Computed values

Compound & Case & Functional & Result \\
\hline
hydroxyl-terminated α-Al2O3(0001) at a bridging OH coverage of 15.3 nm⁻² & C atom (in a molecule with no bond to the surface; bonded to 2 H, N and C; one of 8 alike) of intact adsorbed Hf(NEt2)4, adsorbed at a surface density of 0.73 × 10¹⁴ per cm² & r²SCAN+rVV10 & d_C-H 1.10 Å; d_C-N 1.46 Å; interatomic distance between bonded C atoms 1.53 Å; height above the topmost non-hydrogen atom of the adsorbate-free surface 3.1 Å \\
α-quartz SiO2(0001) with a geminal silanol surface concentration of 9.7 × 10¹⁴ cm⁻² & C atom (in a molecule with no bond to the surface; bonded to H, O and 2 C) of intact adsorbed iPrOH, adsorbed at a surface density of 0.70 × 10¹⁴ per cm² & r²SCAN+rVV10 & d_C-H 1.10 Å; d_C-O 1.45 Å; interatomic distance between bonded C atoms 1.51 Å; height above the topmost non-hydrogen atom of the adsorbate-free surface 2.2 Å \\